{"compound": "AlAs5BGa3", "space_group": "#44", "method": "BLYP", "calculated electronic band gap [eV]": 0.57}
{"compound": "HgSeTe3Zn3", "space_group": "#25", "method": "r2SCAN+D3(BJ)-ATM", "remark": "doubtful", "static k value": 12.8}
{"compound": "ordered In0.8Ga0.2As", "space_group": "#44", "method": "PET-OMAD-S+D3(BJ) (machine-learned potential)", "arithmetic mean of the Voigt and Reuss shear moduli [GPa]": 26.53, "Young's modulus (Voigt–Reuss–Hill average) [GPa]": 69.41, "Poisson's ratio (Hill)": 0.308, "empirically estimated Vickers hardness [GPa]": 4.005, "v_L (polycrystal) [km/s]": 4.090, "transverse elastic wave velocity in the polycrystal [km/s]": 2.153}
{"compound": "BiK2Na", "space_group": "#194", "method": "PBEsol", "frequency of the lowest Γ-point optical mode (negative values denote imaginary frequencies) [cm⁻¹]": 31.86}
{"compound": "Pt5In", "space_group": "P-62m", "system": "+1.6% biaxial strain in the (0001) plane, other dimensions held", "method": "HSE06", "density of states within about 0.2 eV of the Fermi energy [states/eV per atom]": 0.845, "energy difference ΔE with respect to the unstrained lattice [meV per atom]": 12.65, "⟨σ_∥⟩ (tension positive) [GPa]": 7.120}
{"compound": "NaSTl", "space_group": "#156", "method": "PBEsol+D3", "electron band mass [m0]": 0.38}
{"compound": "AlBGaInP4", "space_group": "#6", "system": "-1.2% uniaxial strain along [001]", "method": "TASK", "calculated electronic band gap [eV]": 1.15}
{"compound": "GaAl2N3", "space_group": "P63mc", "system": "-0.5% biaxial strain in the (0001) plane", "method": "PBEsol", "volume [A^3/atom]": 10.7}
{"compound": "CoPdZr4", "space_group": "#123", "method": "PBEsol+SOC", "density of states within about 0.2 eV of the Fermi energy [states/eV per atom]": 0.909, "maximum atom-resolved spin moment [μB]": 0.759, "largest magnitude of the atomic orbital moment μ_L [μB]": 0.041}
{"compound": "AuRhTe2", "space_group": "R-3m", "method": "optB88-vdW", "E_form [eV atom⁻¹]": -0.17}
{"compound": "BaGe2Se8Sr3", "space_group": "#6", "method": "PBEsol", "harmonic average of the effective mass of holes over crystal directions [m0]": 0.364, "maximum zone-centre vibrational frequency of the computational cell [cm⁻¹]": 289.9}
{"compound": "Hf4PtPd", "space_group": "P4/mmm", "system": "+2.4% uniaxial strain along [001], other dimensions held", "method": "HSE06", "calculated electronic band gap [eV]": 0.00}
{"compound": "InLa2Sr", "space_group": "#123", "method": "LDA", "mean magnitude of the group velocity on the Fermi surface [10⁵ m/s]": 1.892}
{"compound": "wolframite InO4Ta", "method": "PET-OMat-S+D3(BJ) (machine-learned potential)", "orientation-averaged phonon thermal conductivity at 300 K [W/m-K]": 11.61, "average κ_L at 300 K (isotopically pure) [W/m-K]": 11.62}
{"compound": "Cl3GeH4N", "space_group": "#146", "system": "at 0.5 GPa", "method": "LDA", "calculated electronic band gap [eV]": 1.42}
{"compound": "L12 TaCo3", "space_group": "Pm-3m", "system": "+1.5% biaxial strain in the (001) plane, other dimensions held", "method": "HSE06", "calculated electronic band gap [eV]": 0.00}